First-principles data

Q: What does PBEsol give for Mo$_{6}$Ta$_{5}$Zr (Immm)?
A: The mean density of states in a window of roughly ±0.4 eV centred on E$_{F}$ is 0.871 states/eV per atom, the isotropic shear modulus μ (Hill approximation) is 70.04 GPa, the polycrystalline Young's modulus (Hill) is 190.8 GPa, the polycrystalline Poisson's ratio ν (Hill average) is 0.362, the polycrystalline longitudinal sound velocity is 4.963 km s⁻¹ and the polycrystalline shear wave velocity is 2.308 km s⁻¹.

Q: What does r²SCAN give for Pt5CuP (P4/mmm)?
A: The lattice parameter a is 3.870 Å and the c lattice constant is 6.932 Å.

Task: estimate the r²SCAN result for a silver atom occupying an iron lattice site (AgFe) in FeRb$_{2}$Se$_{2}$O$_{6}$ (R$\bar{3}$m) (1/4 substitution).
Answer: net spin magnetic moment per cell 13 μB and highest spin magnetic moment among all atomic sites 3.792 μB

Task: estimate the LDA result for a (10$\bar{1}$0) slab of NbLi$_{2}$F$_{6}$ (P$\bar{3}$1m) (film thickness 12.8 Å).
Answer: mean density of states in a window of roughly ±0.2 eV centred on E$_{F}$ 1.488 states/eV per atom

Task: estimate the r2SCAN+rVV10 result for a (1 0 0) slab of barium cobaltite (Cmcm) (film thickness 11.4 Å).
Answer: net spin moment 0.59 μB per atom

Task: estimate the MACE-MPA-0 (machine-learned potential) result for a tin atom occupying a phosphorus lattice site (SnP) in RbPS$_{3}$ (Immm) (1/8 substitution).
Answer: substitution energy E$_{sub}$ 0.64 eV

Task: estimate the r²SCAN result for SrAgIn2 (R-3m).
Answer: theoretical band gap 0.00 eV

Q: What does LAK give for Ti$_{2}$HfSiO$_{8}$ (Cmm2)?
A: The theoretical maximum bandgap in the neighbourhood of the Fermi energy is 2.302 eV and the theoretical E$_{LUMO}$ − E$_{HOMO}$ is 2.302 eV.

Task: estimate the r²SCAN result for AlCu$_{2}$BS$_{4}$ (C2).
Answer: V/N 16.1 A^3/atom

Q: What does r2SCAN+rVV10 give for a (10$\bar{1}$1) slab of PtSrO$_{3}$ (R$\bar{3}$) (film thickness 9.2 Å) (remark: doubtful: it includes the strain energy of another functional's geometry)?
A: The surface energy is 1.41 J/m2.

Task: estimate the HISS result for a (1 0 0) slab of VTa$_{8}$ (I4/mmm) (film thickness 9.7 Å).
Answer: theoretical band gap 0.00 eV

Task: estimate the r²SCAN result for Si substituting for Al (10-fold site) in NiAl2 (I4/mmm) (1 in 20).
Answer: mean density of states in a window of roughly ±0.4 eV centred on E$_{F}$ 0.361 states/eV per atom

Q: What does r²SCAN give for a silver atom occupying a tungsten lattice site (AgW) in tungsten(VI) oxide (Pm$\bar{3}$m) (1/8 substitution)?
A: The substitution energy E$_{sub}$ is 13.71 eV.

Task: estimate the HSE06 result for Sn$_{3}$Au$_{2}$Pd (R$\bar{3}$c).
Answer: formation energy per atom -0.31 eV/atom

Task: estimate the HSE06 result for Pt substituting for Cu in ZrCuGe (P4/nmm) (1 in 8).
Answer: substitution energy E$_{sub}$ -1.11 eV

Q: What does HISS give for C substituting for P (next to 3 Al and 1 Ga) in Ga5Al3N6P2 (Cm) (1 in 4)?
A: The mean density of states in a window of roughly ±0.4 eV centred on E$_{F}$ is 0.051 states/eV per atom.

Task: estimate the PBEsol result for a (1 0 0) slab of AuCs$_{3}$Ge$_{4}$ (Pmmn) (film thickness 10.7 Å).
Answer: surface energy 0.29 J/m2

Task: estimate the PET-OMat-S (machine-learned potential) result for ThLa$_{2}$CaN$_{4}$ (I4/mmm).
Answer: elastic stiffness constant C$_{44}$ 69.30 GPa, polycrystalline Poisson's ratio ν (Hill average) 0.289, polycrystalline longitudinal sound velocity 5.354 km s⁻¹, polycrystalline shear wave velocity 2.917 km s⁻¹ and Debye temperature (elastic) 370.6 K

Q: What does PBEsol give for a carbon atom occupying a nitrogen lattice site (CN) in antiperovskite InLa$_{3}$N (Pm$\bar{3}$m) (25% C substitution)?
A: The mean density of states in a window of roughly ±0.4 eV centred on E$_{F}$ is 0.602 states/eV per atom.

Task: estimate the r²SCAN result for a (11$\bar{2}$0) slab of ZnCd$_{3}$S$_{2}$Te$_{2}$ (P3m1) (film thickness 6.4 Å).
Answer: E$_{vac}$ − E$_{CBM}$ 3.69 eV

Task: estimate the PBEsol+D3 result for a two-dimensional structure of beta-arsenic tritelluride (2-layer-thick film).
Answer: E$_{vac}$ − E$_{VBM}$ 4.66 eV

Q: What does r²SCAN give for a (10$\bar{1}$0) slab of Pt$_{2}$V$_{3}$Nb$_{3}$ (R32) (film thickness 4.0 Å)?
A: The surface energy is 2.61 J/m2.

Q: What does HSE06 give for a (1 1 0) slab of GaLiK$_{2}$As$_{2}$ (Cmce) (film thickness 4.8 Å)?
A: The surface energy is 0.41 J/m2.

Task: estimate the HSE06 result for the (100) surface of MgHfZn (P4/nmm) (6.4 Å film).
Answer: theoretical band gap 0.00 eV